transition-state theory on r2SCAN+rVV10 (no better than guessing on published processes) predicts that the initial uptake of HfCl4 with no inhibitor on (2×1)-reconstructed Si(100) with each dimer atom capped by a single H compared with amorphous SiO2 bearing 4.1 OH/nm² (precursor partial pressure 10 Pa) (remark: this method missed its lab check on sticking probabilities; first steps on ideal surfaces, not a film's selectivity; one patch of a glass that a learned potential made; the limits are for a further step that takes 1 s or no time; the slab has a lower form; this approach missed its lab check on selectivity) has a lower limit of log10 of the uptake rate on H-terminated Si over that on SiO2 (150 °C) of -20.1, a lower limit of log10 of the uptake rate on H-terminated Si over that on SiO2 (250 °C) of -17.1, a lower limit of log10 of the uptake rate on H-terminated Si over that on SiO2 (350 °C) of -15.0, a upper limit of log10 of the uptake rate on H-terminated Si over that on SiO2 (150 °C) of -13.7, a upper limit of log10 of the uptake rate on H-terminated Si over that on SiO2 (250 °C) of -11.9 and a upper limit of log10 of the uptake rate on H-terminated Si over that on SiO2 (350 °C) of -10.7.